Simulation summary

Task: estimate the r2SCAN+rVV10 result for Li8PbCd4Sn3Te16 in Pm.
Answer: shear modulus G 10 GPa and modulus of elasticity in tension 27 GPa

Task: estimate the DFT-r2SCAN result for Sn6Al3PtPd5Ni3Hf9Li3 in Cm.
Answer: shear modulus G 73 GPa and modulus of elasticity in tension 186 GPa

Task: estimate the DFT-r2SCAN result for Zr9BaC6O6 in C2/m.
Answer: shear modulus G 76 GPa and modulus of elasticity in tension 190 GPa

Q: What does DFT-r2SCAN give for K2Mg2BiSb in P4mm?
A: The shear modulus G is 15 GPa and the modulus of elasticity in tension is 38 GPa.

Task: estimate the DFT-r2SCAN result for Pt3Re in R-3m.
Answer: shear modulus G 99 GPa and modulus of elasticity in tension 267 GPa

Q: What does DFT-r2SCAN give for Pd4Li in I4/m?
A: The shear modulus G is 49 GPa and the modulus of elasticity in tension is 133 GPa.

Q: What does DFT-r2SCAN give for Bi7As9O24 in P1?
A: The shear modulus G is 21 GPa and the modulus of elasticity in tension is 50 GPa.

Q: What does r2SCAN+rVV10 give for InPb2Te2Br in P21/m?
A: The shear modulus G is 19 GPa and the modulus of elasticity in tension is 47 GPa.

Task: estimate the DFT-r2SCAN result for Sc2CSe in Fd-3m.
Answer: shear modulus G 88 GPa and modulus of elasticity in tension 214 GPa

Q: What does r2SCAN+rVV10 give for Hf3MnSe7 in Pnma?
A: The shear modulus G is 27 GPa and the modulus of elasticity in tension is 67 GPa.

Task: estimate the DFT-r2SCAN result for MoTiC2 in P63/mmc.
Answer: shear modulus G 222 GPa and modulus of elasticity in tension 538 GPa

Task: estimate the DFT-r2SCAN result for GaZn2CuTe4 in Pmn21.
Answer: shear modulus G 26 GPa and modulus of elasticity in tension 67 GPa

Task: estimate the DFT-r2SCAN result for CaGeB2O6 in R-3c.
Answer: shear modulus G 64 GPa and modulus of elasticity in tension 168 GPa

Q: What does DFT-r2SCAN give for K2InCr2HfSe8 in C2/m?
A: The shear modulus G is 14 GPa and the modulus of elasticity in tension is 36 GPa.

Q: What does r2SCAN+rVV10 give for Sc3SiSe2 in C2/c?
A: The shear modulus G is 59 GPa and the modulus of elasticity in tension is 144 GPa.

Task: estimate the DFT-r2SCAN result for V2CN in P63/mmc.
Answer: shear modulus G 206 GPa and modulus of elasticity in tension 512 GPa

Q: What does r2SCAN+rVV10 give for Pb2Ta2O7 in C2/c?
A: The shear modulus G is 52 GPa and the modulus of elasticity in tension is 132 GPa.

Task: estimate the DFT-r2SCAN result for GaRhTi6 in P4/mmm.
Answer: shear modulus G 52 GPa and modulus of elasticity in tension 137 GPa

Q: What does r2SCAN+rVV10 give for pyrochlore Tb2Ge2O7?
A: The shear modulus G is 126 GPa and the modulus of elasticity in tension is 317 GPa.

Q: What does DFT-r2SCAN give for Ti2MgN3 in C2/m?
A: The shear modulus G is 193 GPa.

Q: What does DFT-r2SCAN give for Tc2Mo2Ti3 in R-3m?
A: The shear modulus G is 94 GPa and the modulus of elasticity in tension is 244 GPa.

Task: estimate the DFT-r2SCAN result for AlBiSr2O6 in Fm-3m.
Answer: shear modulus G 98 GPa and modulus of elasticity in tension 244 GPa

Task: estimate the DFT-r2SCAN result for Ti7Mg2O15 in P21/m.
Answer: shear modulus G 76 GPa and modulus of elasticity in tension 199 GPa

Task: estimate the r2SCAN+rVV10 result for AgBi2O6P in Pna21.
Answer: shear modulus G 27 GPa and modulus of elasticity in tension 73 GPa